Computed values

## Co5 Ni1 Pt2 (Immm)
MACE-MPA-0 (machine-learned potential) results
volume per atom: 12.4 Å³/atom

## Co5 Cu1 (Cm)
EAM (force field) results
volume per atom: 11.2 Å³/atom

## As4 Ga1 In3 (P$\bar{4}$3m), substitutional germanium impurity at the gallium site, 1/4 substitution
PBE results
cell length a: 6.096 Å
average distance from the dopant site to its 4 nearest neighbors: 2.566 Å
relative change in volume per atom: 0.875 %

## GeSi2C2Sn (P3m1)
SevenNet-0 (machine-learned potential) results
elastic tensor component C$_{44}$: 37.11 GPa